BaCr2As2 (No. 139), (101) surface plane, 11.4 Å thick
functional: r2SCAN meta-GGA
remark: not the ground state; doubtful: it includes the strain energy of another functional's geometry
specific surface energy: 0.85 J m⁻²

RuC2 (No. 59), (100) surface plane, 3.8 Å thick
functional: optB88-vdW
remark: doubtful: it includes the strain energy of another functional's geometry
specific surface energy: 3.51 J m⁻²

Nb (No. 229), (110) surface plane, 4.7 Å thick
functional: DFT (PBEsol)
remark: doubtful: it includes the strain energy of another functional's geometry
specific surface energy: 2.33 J m⁻²
expt.: Nb (Im-3m): mean surface energy 2.21 J/m² (at melting point, in vacuum, zero creep)

cubic CdF2, (111) surface plane, 9.3 Å thick
functional: PET-OMAD-S (machine-learned potential)
specific surface energy: 0.40 J m⁻²